Simulation summary

| crystal | system | theory | remark | co-adsorption energy of both molecules before reaction, negative if bound [eV] | reaction energy from separated reactants to separated products [eV] | reaction energy from separated reactants to separated products at the most favorable site found [eV] | ΔE (separated reactants → adsorbed products, before desorption) [eV] | desorption energy of the two gas-phase products [eV] |
|---|---|---|---|---|---|---|---|---|
| α-cristobalite SiO2(101) with 4.9 single silanols per nm² | reaction O-H* + Si(OMe)4 + NH3 → O-Si(OMe)3* + MeOH + NH3 (first ligand exchange), 1.63 nm² cell | rev-vdW-DF2//r²SCAN+rVV10 | not checked against measurements | -1.66 | -0.52 | -0.80 | -1.64 | 1.12 |